When the etch step (*Si)SiHF2 + HCl(g) → *SiH + SiHClF2(g) (HCl breaking the last Si-Si back bond) on hydrogen-terminated silicon (111) with one Si-H bond per top-layer atom (1.15 nm² cell) is calculated with r2SCAN+rVV10, the zero-point contribution to the activation barrier measured from the adsorbed reactant is -0.05 eV, the ΔE<sub>ZPE</sub> of the transition state vs. separated reactants is -0.01 eV, the ΔE<sub>ZPE</sub> of adsorption into the pre-reaction state is 0.03 eV and the zero-point energy correction to the reaction energy from separated reactants to separated products is 0.06 eV.
When the etch step (*O)3SiCl + HCl(g) → (*O)2SiCl2 + *OH (HCl breaking the Si-O back bond) on hydroxylated (101) face of α-cristobalite (SiO<sub>2</sub>) bearing 4.9 Q³ silanols per nm² (1.63 nm² cell) is calculated with r2SCAN+rVV10, the zero-point contribution to the activation barrier measured from the adsorbed reactant is 0.06 eV, the ΔE<sub>ZPE</sub> of the transition state vs. separated reactants is 0.12 eV, the ΔE<sub>ZPE</sub> of adsorption into the pre-reaction state is 0.06 eV and the ΔZPE_rxn (separated reactants → product) is 0.12 eV.